| Formula | Case | Method | Remark | Result |
|---|---|---|---|---|
| the gas-phase abstraction Ta(CH3)3Cl2 + O → Ta(CH2)(CH3)2Cl2 + OH | - | PW6B95-D3(BJ)//ωB97X-D3(BJ) | the same calculation in ωB97M-V missed its lab check on transition metals' reaction enthalpies | reaction enthalpy at 298 K -24.7 kJ/mol |
| vapor-phase conversion of MoH₂Cl₂ and BH₃ into MoH₃Cl and BH₂Cl by exchange of ligands | - | r²SCAN-D4//ωB97X-D3(BJ) | not checked against measurements | reaction enthalpy at 298 K 52.3 kJ/mol |
| oxygen atom transfer between RhH(CO)₃ and N₂O to give RhH(O)(CO)₃ and N₂ in the gas phase | - | r²SCAN-D4//ωB97X-D3(BJ) | the same calculation in ωB97M-V missed its lab check on transition metals' reaction enthalpies; a species has a lower, rearranged form | reaction enthalpy at 298 K 10.7 kJ/mol |
| gas-phase abstraction Rh(MeCp)(chd) + Br → Rh(cyclo[CH2CHCHCHCHCH])(MeCp) + HBr | chd: 1,3-cyclohexadiene | r²SCAN-D4//ωB97X-D3(BJ) | the same calculation in ωB97M-V missed its lab check on transition metals' reaction enthalpies | reaction enthalpy at 298 K -30.6 kJ/mol |
| the gas-phase insertion ZrCl4 + GeH2 → Zr(GeH2Cl)Cl3 | - | CCSD(T)//ωB97X-D3(BJ) | the same calculation in ωB97M-V missed its lab check on transition metals' reaction enthalpies; the bond is only partly broken in the product | reaction enthalpy at 298 K -94.1 kJ/mol |
| gas-phase protolysis Sc(Me-amd)Cp2 + HCOOH → Sc(HCOO)Cp2 + HMe-amd | HMe-amd: N,N'-dimethylacetamidine, Me-amd: N,N'-dimethylacetamidinate | PBE0-D3(BJ)//ωB97X-D3(BJ) | the same calculation in ωB97M-V missed its lab check on transition metals' reaction enthalpies | reaction enthalpy at 298 K -43.4 kJ/mol |
| homogeneous gas-phase protolytic reaction between Ta(NH₂)₃Cl₂ and NH₃ producing Ta(NH₂)₄Cl and HCl | - | PBE0-D3(BJ)//ωB97X-D3(BJ) | the same calculation in ωB97M-V missed its lab check on transition metals' reaction enthalpies | reaction enthalpy at 298 K 72.2 kJ/mol |
| vapor-phase conversion of HfH₂I₂ and SiH₄ into HfH₃I and SiH₃I by exchange of ligands | - | PBE0-D3(BJ)//ωB97X-D3(BJ) | not checked against measurements | reaction enthalpy at 298 K 125.6 kJ/mol |
| homogeneous gas-phase protolytic reaction between Ta(OH)₃I₂ and H₂O producing Ta(OH)₄I and HI | - | PW6B95-D3(BJ)//ωB97X-D3(BJ) | the same calculation in ωB97M-V missed its lab check on transition metals' reaction enthalpies | reaction enthalpy at 298 K -1.2 kJ/mol |
| gas-phase conversion of MoOCl₃ to MoO(SiHCl₂)Cl₂ via silylation by SiH₂Cl₂ with release of HCl | - | CCSD(T)//ωB97X-D3(BJ) | not checked against measurements | reaction enthalpy at 298 K 54.4 kJ/mol |
| gas-phase protolytic ligand exchange between RhCl(PF₃)₂ and HN(CH₃)₂ forming Rh(N(CH₃)₂)(PF₃)₂ and HCl | - | PW6B95-D3(BJ)//ωB97X-D3(BJ) | the same calculation in ωB97M-V missed its lab check on transition metals' reaction enthalpies | reaction enthalpy at 298 K 66.8 kJ/mol |
| homogeneous gas-phase protolytic reaction between MoCl₃F₂ and HF producing MoCl₂F₃ and HCl | - | PW6B95-D3(BJ)//ωB97X-D3(BJ) | the same calculation in ωB97M-V missed its lab check on transition metals' reaction enthalpies | reaction enthalpy at 298 K 0.4 kJ/mol |
| bimolecular gas-phase abstraction step GeH₃ + InF₃ → GeH₃F + InF₂ | - | PW6B95-D3(BJ)//ωB97X-D3(BJ) | - | reaction enthalpy at 298 K -114.3 kJ/mol |
| gas-phase protolysis TiCpCl3 + CH3OH → Ti(CH3O)Cl3 + CpH | - | PBE0-D3(BJ)//ωB97X-D3(BJ) | the same calculation in ωB97M-V missed its lab check on transition metals' reaction enthalpies | reaction enthalpy at 298 K 14.8 kJ/mol |
| homogeneous gas-phase protolytic reaction between MoO₂(CH₃O)Br and CH₃OH producing MoO₂(CH₃O)₂ and HBr | - | CCSD(T)//ωB97X-D3(BJ) | the same calculation in ωB97M-V missed its lab check on transition metals' reaction enthalpies | reaction enthalpy at 298 K 25.3 kJ/mol |
| the gas-phase abstraction Ga(CH3)3 + Br → Ga(CH2)(CH3)2 + HBr | - | r²SCAN-D4//ωB97X-D3(BJ) | - | reaction enthalpy at 298 K 32.7 kJ/mol |
| the gas-phase abstraction TaI5 + GeH3 → TaI4 + GeH3I | - | ωB97M-V//ωB97X-D3(BJ) | this method missed its lab check on transition metals' reaction enthalpies; strong spin-orbit coupling is left out | reaction enthalpy at 298 K -124.1 kJ/mol; Gibbs energy of reaction at 100 °C and 1 bar -128.8 kJ/mol; Gibbs energy of reaction at 200 °C and 1 bar -130.2 kJ/mol; Gibbs energy of reaction at 300 °C and 1 bar -131.6 kJ/mol; Gibbs energy of reaction at 400 °C and 1 bar -133.0 kJ/mol |
| gas-phase insertion Ni(tmeda)Cl2 + SiCl2 → Ni(SiCl3)(tmeda)Cl | tmeda: tetramethylethylenediamine | ωB97M-V//ωB97X-D3(BJ) | this method missed its lab check on transition metals' reaction enthalpies; a ground state's spin is unsure | reaction enthalpy at 298 K -133.5 kJ/mol; Gibbs energy of reaction at 100 °C and 1 bar -65.6 kJ/mol; Gibbs energy of reaction at 200 °C and 1 bar -46.3 kJ/mol; Gibbs energy of reaction at 300 °C and 1 bar -27.0 kJ/mol; Gibbs energy of reaction at 400 °C and 1 bar -7.7 kJ/mol |
| vapor-phase conversion of YCl₃ and SiH₂Cl₂ into YHCl₂ and SiHCl₃ by exchange of ligands | - | PW6B95-D3(BJ)//ωB97X-D3(BJ) | not checked against measurements | reaction enthalpy at 298 K 139.7 kJ/mol |
| homogeneous gas-phase protolytic reaction between RhH₂Cl and H₂ producing RhH₃ and HCl | - | ωB97M-V//ωB97X-D3(BJ) | this method missed its lab check on transition metals' reaction enthalpies | reaction enthalpy at 298 K 24.8 kJ/mol; Gibbs energy of reaction at 100 °C and 1 bar 21.2 kJ/mol; Gibbs energy of reaction at 200 °C and 1 bar 20.5 kJ/mol; Gibbs energy of reaction at 300 °C and 1 bar 20.0 kJ/mol; Gibbs energy of reaction at 400 °C and 1 bar 19.7 kJ/mol |
| gas-phase oxidative addition Ru(cod)(CO)2 + CH3CH2I → Ru(C2H5)(cod)I(CO)2 | cod: 1,5-cyclooctadiene | PW6B95-D3(BJ)//ωB97X-D3(BJ) | the same calculation in ωB97M-V missed its lab check on transition metals' reaction enthalpies | reaction enthalpy at 298 K -136.5 kJ/mol |
| the gas-phase insertion Nb(CH3)3Cl2 + SiF2 → Nb(SiClF2)(CH3)3Cl | - | r²SCAN-D4//ωB97X-D3(BJ) | the same calculation in ωB97M-V missed its lab check on transition metals' reaction enthalpies | reaction enthalpy at 298 K -106.4 kJ/mol |
| gas-phase abstraction reaction of F atoms with B(CH₃)₃ to give B(CH₂)(CH₃)₂ and HF | - | CCSD(T)//ωB97X-D3(BJ) | - | reaction enthalpy at 298 K -165.9 kJ/mol |
| gas-phase oxidative addition of SiH₂Cl₂ to Pt(CH₃)₂(CO) to form Pt(SiH₂Cl)(CH₃)₂Cl(CO) | - | PBE0-D3(BJ)//ωB97X-D3(BJ) | the same calculation in ωB97M-V missed its lab check on transition metals' reaction enthalpies | reaction enthalpy at 298 K -41.1 kJ/mol |